| compound | symmetry | system | theory | remark | result |
|---|---|---|---|---|---|
| gallium mononitride | P6_3mc | wurtzite, uniaxial tension along [10-10], all other stress components relaxed | DFT-r2SCAN | - | strain energy at 15% tensile strain 211.5 meV/atom; strain energy at 17.5% tensile strain 276.3 meV/atom; strain energy at 20% tensile strain 342.5 meV/atom; strain energy at 22.5% tensile strain 401.2 meV/atom |
| H-elimination step cyclo[C(O)CH2CHCHCHCH2CH2CH]* → cyclo[C(O)CH2CHCHCHCHCH2CH]* + H* on an Cu(111) slab | - | - | optB88-vdW//rev-vdW-DF2 | the same calculation in rev-vdW-DF2 missed its lab check | activation energy from the adsorbed reactant 0.84 eV |
| Ga(OH)2(H2O)-PH2 cluster model of GaP at the first transition state of gallium–phosphorus bond scission by OH⁻ in water | - | 1 further explicit water, etchant at 1 mol/L, hydrolysis; at this point: Ga-O forms and Ga-P breaks | ωB97M-V/SMD//B3LYP-D4 | - | Ga-P Wiberg bond order (bond to the leaving group) 0.24; IAO charge on the central Ga atom 1.27 e; IAO-derived partial atomic charge on the P being displaced -0.65 e; Ga-O Wiberg bond order (forming bond) 0.38 |
| freestanding HfO2 membrane with (101) faces and 6 cation layers, derived from the tetragonal P42/nmc polymorph | - | 3.6 × 3.6 × 5.2 Å cell setting, bare surfaces, 1 Hf replaced by Mg in the 2nd cation layer and 1 O removed from the slab per 45 Å² cell | one-shot HSE06 on r2SCAN+rVV10 orbitals and geometries | the same calculation in r2SCAN+rVV10 missed its lab check; the doped film is only metastable; includes the doped film's leaving its phase with the dopants in the middle | segregation energy from the film's middle (negative if favorable) 0.624 eV per Mg |